{"formula": "hexagonal MoS₂(0001) on top of orthorhombic AlGaN₂(100) [wurtzite (11-20)]", "xc": "r2SCAN+rVV10 with HSE06 band edges", "valence offset (film less substrate) [eV]": 1.19, "conduction offset (film less substrate) [eV]": -1.75}
{"formula": "Fm-3m BaF2(110) on Pnma YF3(010), fit 2", "xc": "r2SCAN+rVV10 with HSE06 band edges", "valence offset (film less substrate) [eV]": 0.782, "conduction offset (film less substrate) [eV]": -0.696}